Within DFT (r2SCAN), the (110) surface plane of orthorhombic MnFe$_2$Co (Pmm2) (10.2 Å slab) is found to have a work function of 4.04 eV.
Within DFT (r2SCAN), the (001) surface plane of monoclinic Pd$_5$Te$_2$ (C2/m) (11.8 Å slab) (remark: doubtful: a label or description may not fit the structure that was computed) is found to have a work function of 4.60 eV.
Experimentally, Au (Fm-3m) has a work function of 5.1 eV (approximate). Within DFT (PBEsol), the (11-20) surface of Au (Fm-3m) (10.3 Å film) is found to have a work function of 5.08 eV.
Within vdW-DF-cx, the (110) surface plane of tetragonal ZrPd$_2$Ag (P4/mmm) (9.7 Å slab) is found to have a work function of 4.11 eV.
Within hybrid DFT (HSE06), a (110)-cut slab of Ta$_3$Nb$_4$Rh (thickness of about 9 Å, with substitution of the outermost Nb by V) (remark: doubtful) is found to have a work function of 4.06 eV.
Within DFT (r2SCAN), the (110) surface plane of tetragonal TaMoN (P4/nmm) (10.8 Å slab) is found to have a work function of 3.77 eV.
Within MS-B86bl, the (010) surface plane of orthorhombic Y$_2$ScAu (Imm2) (10.2 Å slab) is found to have a work function of 3.15 eV.
Within DFT (r2SCAN), the (100) surface plane of orthorhombic V$_5$Si (Cmmm) (4.1 Å slab) is found to have a work function of 4.56 eV.
The (10-10) surface plane of hexagonal Ta$_2$Fe$_3$Ga (P6$_3$/mmc) (12.5 Å slab) was studied in DFT (PBEsol), where its work function equals 4.44 eV.
The (001) surface plane of triclinic Cu$_7$GaAl$_4$ (P-1) (6.3 Å slab) was studied in DFT (r2SCAN), where its work function equals 4.59 eV.
Within HISS, a (110)-cut slab of Au$_3$Sn$_2$Sb (about 13 Å thick, orientation given in the ordered crystal's axes, with silicon in place of the outermost tin) is found to have a work function of 4.97 eV.
The (100) surface plane of monoclinic Pt$_6$Ni$_5$Al (C2/m) (19.4 Å slab) was studied in BEEF-vdW, where its work function equals 5.43 eV.